rhombohedral La2NiZn in R3m / MACE-MPA-0 (machine-learned potential) (remark: doubtful: it relaxed to a cell whose proportions differ from the given one's by over 8%) / B0: 41 GPa
triclinic Ti5Ta in P-1 / PBEsol / B0: 125 GPa
InGaTe5 in I-4 / r2SCAN / B0: 18 GPa
monoclinic ordered Mg0.5Hg0.5Se0.5Te0.5 in Cm / PBEsol / B0: 42 GPa
monoclinic AgSbO3 in C2/m / PET-OMAD-S (machine-learned potential) / B0: 91 GPa
rhombohedral Na2AgTlCl6 in R3 / PET-OMat-S (machine-learned potential) / B0: 26 GPa
tetragonal Hf2TiNi in P4mm / MACE-MPA-0 (machine-learned potential) / B0: 117 GPa
tetragonal ordered Rb0.5Na0.5BeP in P4mm / PET-MAD-S 1.6 (machine-learned potential) / B0: 28 GPa
BaMn2SbAs in I4mm / HSE06 (remark: not the ground state; doubtful: it relaxed to a cell whose proportions differ from the given one's by over 8%) / B0: 39 GPa
tetragonal GeP / PET-OMAD-S (machine-learned potential) / B0: 80 GPa
cubic MgTiRhTl in F-43m / PBEsol / B0: 127 GPa
cubic FeCoAl2 in Fm-3m / PET-OMAD-S (machine-learned potential) / B0: 184 GPa
Ti6SiSn2 in P-62m / PBEsol / B0: 124 GPa
tetragonal ScTiAu2 in P4/mmm / PET-OMat-S (machine-learned potential) / B0: 118 GPa
monoclinic ordered Al0.75Ga0.25Te0.5Se0.25S0.25 in Cm / HSE06+D3(BJ) / B0: 32 GPa
tetragonal ordered K2Te0.5Se0.5 in P4/mmm / vdW-DF-cx / B0: 17 GPa
orthorhombic Sc2AlN3 in Immm / r2SCAN / B0: 224 GPa
TaNbPd in P4/nmm / PBEsol / B0: 209 GPa
hexagonal TiPt2Ga in P63/mmc / HSE06 / B0: 203 GPa
CrGa2Se4 in P-3m1 / rVV10 / B0: 38 GPa
tetragonal TaMnRh2 in P4/mmm / MACE-MPA-0 (machine-learned potential) / B0: 216 GPa
TaNbP2O10 in Amm2 / HISS / B0: 142 GPa
monoclinic InGa3N3As in Cm / PET-OMAD-S (machine-learned potential) / B0: 124 GPa
tetragonal WMo2Cr in P4/mmm / PBEsol / B0: 287 GPa
orthorhombic Hf2Nb2CN3 in Cmmm / PBEsol / B0: 287 GPa
AlZrTa in Cmme / PET-OMAD-S (machine-learned potential) / B0: 110 GPa
monoclinic Zn2PbSeS3 in Cm / PET-MAD-S 1.6+D3(BJ) (machine-learned potential) / B0: 39 GPa
trigonal RbSnInCl6 in P312 / PBEsol / B0: 13 GPa
tetragonal AgCuCdPbSe4 in I-4 / PBEsol / B0: 55 GPa
RbTaOI4 in C2 / rVV10 / B0: 19 GPa
cubic ScAgCuZn in F-43m / HSEsol / B0: 103 GPa
monoclinic GaSbTe3 in P21/m / MACE-MPA-0 (machine-learned potential) / B0: 22 GPa